Task: estimate the r2SCAN+rVV10 result for SiP in P-3c1.
Answer: theoretical density 2.30 g/cc, formation energy with respect to competing phases 14 meV per atom and atomization energy per atom 4.34 eV/atom
In the lab, SiP (Cmc21) shows a density of 2.4 g/cm³ (powder).

Q: What does r²SCAN give for cubic Ga8 Mo1 Nb1 in #221?
A: The theoretical density is 5.95 g/cc, the formation energy with respect to competing phases is 138 meV per atom, the atomization energy per atom is 3.57 eV/atom and the DOS(EF) is 0.29 per eV per atom.

Q: What does r2SCAN+rVV10 give for rhombohedral Ca2 La2 Se3 Te1 in #166?
A: The theoretical density is 5.27 g/cc, the formation energy with respect to competing phases is 91 meV per atom, the atomization energy per atom is 5.05 eV/atom and the DOS(EF) is 0.46 per eV per atom.

Q: What does r²SCAN give for Ba2La2Nd2Mg3HfTa2O18 in P21/c?
A: The theoretical density is 7.39 g/cc and the formation energy with respect to competing phases is 18 meV per atom.

Q: What does HSE give for Ca2PtSi in Cmcm?
A: The theoretical density is 5.70 g/cc and the formation energy with respect to competing phases is 56 meV per atom.

Q: What does r2SCAN+rVV10 give for tetragonal Os1 Sb2 Ta8 W1 in #99?
A: The theoretical density is 15.35 g/cc, the formation energy with respect to competing phases is 126 meV per atom, the atomization energy per atom is 7.57 eV/atom and the DOS(EF) is 0.49 per eV per atom.

Task: estimate the GGA-PBEsol result for rhombohedral As7 Cd4 Ce1 Li1 Mg1 Sr3 in #160.
Answer: theoretical density 5.58 g/cc and formation energy with respect to competing phases 12 meV per atom

Task: estimate the r²SCAN result for hexagonal B3 C3 Li1 Mg1 in #182.
Answer: theoretical density 2.37 g/cc, formation energy with respect to competing phases 33 meV per atom and atomization energy per atom 5.86 eV/atom

Task: estimate the rev-vdW-DF2 result for cubic Bi1 Ca1 in #225.
Answer: theoretical density 6.11 g/cc and DOS(EF) 1.428 per eV per atom

Q: What does r2SCAN+rVV10 give for hexagonal Al5 C3 N1 in #194?
A: The theoretical density is 3.09 g/cc, the formation energy with respect to competing phases is 46 meV per atom and the atomization energy per atom is 5.69 eV/atom.
As measured, Al5 C3 N1 (P63mc) has a density of 3.039 g/cm³ (X-ray density, X-ray diffraction).

Task: estimate the r²SCAN result for orthorhombic F3 Rb1 Sn1 in #62.
Answer: theoretical density 4.31 g/cc, formation energy with respect to competing phases 6 meV per atom and atomization energy per atom 4.03 eV/atom

Q: What does r2SCAN+rVV10 give for cubic Ga3 In1 Sb4 in #215?
A: The theoretical density is 5.62 g/cc, the formation energy with respect to competing phases is 14 meV per atom and the atomization energy per atom is 3.06 eV/atom.

Task: estimate the r²SCAN result for orthorhombic Be2 Hf1 O4 in #21.
Answer: theoretical density 7.19 g/cc, formation energy with respect to competing phases 300 meV per atom and atomization energy per atom 6.65 eV/atom

Q: What does r²SCAN give for Be2SiO4 in I-42d?
A: The theoretical density is 3.22 g/cc, the formation energy with respect to competing phases is 75 meV per atom and the atomization energy per atom is 6.31 eV/atom.
In the lab, Be2SiO4 (phenakite, R-3) shows a density of 2.9 g/cm³.

Task: estimate the r2SCAN+U result for gamma-LiFeO2 in I41/amd.
Answer: theoretical density 4.40 g/cc and formation energy with respect to competing phases -60 meV per atom
As measured, LiFeO2 (cubic, Fm-3m) has a density of 4.368 g/cm³ (single crystal).

Task: estimate the r²SCAN result for monoclinic Ba12 Hf6 O36 Ti1 Zr5 in #12.
Answer: theoretical density 7.23 g/cc, formation energy with respect to competing phases 2 meV per atom and atomization energy per atom 6.91 eV/atom